PBE0-D3(BJ) gives gaseous InCl2(OEt) a total dipole moment of 1.85 D, an energy of the highest occupied molecular orbital of -8.25 eV, a calculated frontier orbital energy gap of 5.77 eV, a vibrational zero-point energy of 189.0 kJ/mol, a S°(298 K) of 411 J/(mol K) and a harmonic frequency of the strongest IR band of 1120 1/cm.